DFT results

Task: estimate the r2SCAN+rVV10 result for monoclinic cesium mercury tin sulfide (Cs2HgSnS4) in P21/c.
Answer: formation energy -0.90 eV per atom

Q: What does r2SCAN give for tetragonal LiRuAl2 intermetallic in P4/mmm?
A: The formation energy is -0.53 eV per atom.

Q: What does r2SCAN give for tetragonal BaPd2Zn9 intermetallic in I41/amd?
A: The formation energy is -0.35 eV per atom.

Q: What does r2SCAN give for cubic scandium zirconium phosphide (Sc3ZrP4) in Pm-3m?
A: The formation energy is -1.67 eV per atom.